With HSE06+D3, we obtain for BaSeS in Cmcm, No. 63 a volume of 30.5 Å³/atom.
Calculations on a V$_\text{Nb}$ (q = 0) center (site 3 of 3) in Ta$_{2}$Nb$_{5}$ in I4/mmm, No. 139 (calculated in a cell of 35 atoms) with r2SCAN+SOC yield a density of states within about 0.4 eV of the Fermi level of 1.312 states/eV per atom.
Calculations on a (110)-oriented surface of Ni in Fm$\bar{3}$m, No. 225 (4.9 Å slab) with PBEsol yield a net moment of 0.67 μB/atom.
With WC, we obtain for a V$_\text{Au}$ (q = 0) center (site 1 of 4) in La$_{3}$Au$_{8}$Al$_{3}$ in P$\bar{1}$, No. 2 (calculated in a cell of 28 atoms) a density of states within about 0.4 eV of the Fermi level of 0.553 states/eV per atom.
Calculations on a V$_\text{B}$ (q = 0) center (site 5 of 6) in B$_{6}$As$_{5}$Sb in Pm, No. 6 (48-atom simulation cell, with respect to the elemental phases) with HSE06 (remark: doubtful: it includes the strain energy of another functional's geometry) yield a defect formation energy of 2.63 eV.
With r2SCAN, we obtain for a (100)-oriented surface of YPd$_{3}$Au$_{4}$ in Immm, No. 71 (9.9 Å slab) a surface energy of 1.36 J/m2.
With PBEsol, we obtain for an O$_\text{N}$ center (site 1 of 6) in Hf$_{3}$Zr$_{4}$CN$_{6}$ in P1, No. 1 (1 out of 12) a density of states within about 0.4 eV of the Fermi level of 0.294 states/eV per atom.
With HSE06, we obtain for a V$_\text{Pt}$ (q = 0) center in Pt$_{3}$Pd$_{5}$ in R$\bar{3}$m, No. 166 (32-atom host supercell, Pt-rich regime) (remark: doubtful: it includes the strain energy of another functional's geometry) a defect formation energy of 1.39 eV.
With r2SCAN+SOC, we obtain for the (100) surface of Mg3Ru in I4/mmm (10.2 Å film) (remark: doubtful: it includes the strain energy of another functional's geometry) a surface energy of 1.13 J/m2.
Calculations on an In$_\text{Ta}$ center in Ta$_{2}$Co in I4/mcm, No. 140 (1 out of 16) with PET-MAD-S 1.6 (machine-learned potential) yield a substitution energy of 0.87 eV.
With HISS, we obtain for a Sb$_\text{Te}$ center in ZrTe$_{2}$ in C2/m, No. 12 (1 out of 24) a density of states within about 0.4 eV of the Fermi level of 0.139 states/eV per atom.
With r2SCAN+rVV10, we obtain for a Te$_\text{S}$ center (5-fold site) in CsLiMgS$_{2}$ in C2/m, No. 12 (1 out of 12) a substitution energy of 1.64 eV.
Calculations on Fe12SiGe3 in Pm-3m with MS2 (remark: doubtful: the cells may be in different spin or electronic states, so their differences needn't come from the stated change) yield a net moment of 1.26 μB/atom.
Calculations on a V$_\text{Ba}$ (q = 0) center in BaMg$_{6}$Sn$_{2}$ in P4/mmm, No. 123 (calculated in a cell of 36 atoms) with r2SCAN (remark: doubtful) yield a density of states within about 0.4 eV of the Fermi level of 0.345 states/eV per atom.
Calculations on YLuCl$_{2}$Br$_{4}$ in C2, No. 5 with LDA (VWN) yield a calculated band gap of 3.70 eV.
Calculations on a neutral Ir-on-Zn antisite in Hf4Ir3Zn in I4/mmm (32-atom cell) with r2SCAN yield a density of states within about 0.4 eV of the Fermi level of 0.539 states/eV per atom.
With r2SCAN, we obtain for an Au$_\text{Ni}$ center in spinel Ni$_{2}$GeO$_{4}$ (1 out of 8) (remark: doubtful: the moment doesn't fit the electron count, so bands are partly filled on this k-mesh) a net spin moment of the cell of 14.88 μB and a largest spin moment on one atom of 1.683 μB.
Calculations on ZrTa$_{2}$C$_{3}$ in C2/c, No. 15 with PBEsol yield a density of states within about 0.4 eV of the Fermi level of 0.285 states/eV per atom.
Calculations on a V$_\text{Nb}$ (q = 0) center in TaNb$_{4}$Cu$_{4}$Si$_{4}$ in I4/m, No. 87 (26-atom simulation cell, with respect to the elemental phases) with LDA (remark: doubtful: it includes the strain energy of another functional's geometry) yield a defect formation energy of 3.98 eV.
Calculations on CaCu$_{4}$Zn$_{2}$ in I4/mmm, No. 139 with N12 yield a density of states within about 0.4 eV of the Fermi level of 0.362 states/eV per atom.
Calculations on Ti4Mn3Ir in Pmmm with PBEsol yield a net moment of 0.12 μB/atom.
Calculations on an O$_\text{i}$ (q = 0) center in Sc$_{6}$MnAs$_{2}$ in P$\bar{6}$2m, No. 189 (calculated in a cell of 27 atoms) with r2SCAN yield a density of states within about 0.4 eV of the Fermi level of 0.714 states/eV per atom.
Calculations on Na substituting for Sr (next to 8 Ag and 4 Zn) in Sr2Ag3Zn in Fmmm (1 in 12) with MACE-MPA-0 (machine-learned potential) yield a substitution energy of 1.05 eV.
With WC, we obtain for a (001)-oriented surface of ZrF$_{4}$ in P2$_{1}$/c, No. 14 (3.8 Å slab) (remark: doubtful: it includes the strain energy of another functional's geometry) a surface energy of 0.53 J/m2.
With PBEsol+DMFT, we obtain for VPt$_{2}$S$_{4}$Te$_{2}$ in P$\bar{1}$, No. 2 a largest lasting moment of a d shell in the paramagnet of 1.597 μB and a largest instantaneous moment of a d shell of 2.239 μB.
Calculations on CaNi$_{2}$O$_{5}$ in Pmmn, No. 59 with PBEsol yield a calculated band gap of 0.00 eV.
With PBEsol, we obtain for a V$_\text{Ag}$ (q = 0) center in AgCu$_{2}$Al in P4mm, No. 99 (32-atom simulation cell, with respect to the elemental phases) a defect formation energy of 1.09 eV.
With PBEsol+SOC, we obtain for MnFe$_{2}$Ga in Immm, No. 71 a net moment of 1.45 μB/atom.
With HSE12+SOC, we obtain for a (100)-oriented surface of ScZr$_{2}$In$_{3}$ in Cmmm, No. 65 (8.8 Å slab) a calculated band gap of 0.00 eV.
With PBEsol+DMFT, we obtain for Ni$_{3}$In in Pm$\bar{3}$m, No. 221 a largest lasting moment of a d shell in the paramagnet of 0.196 μB and a largest instantaneous moment of a d shell of 0.998 μB.
With r2SCAN, we obtain for In$_{3}$AlGa$_{2}$P$_{6}$ in Cm, No. 8 a volume of 22.9 Å³/atom.
With EAM (force field), we obtain for the (110) surface of Al in I4/mmm (22.0 Å film) (remark: doubtful) a surface energy of 0.95 J/m2. In experiments on Al (fcc, Fm-3m), the mean surface energy is 1.169 J/m² (polycrystal, ultrasonic measurement).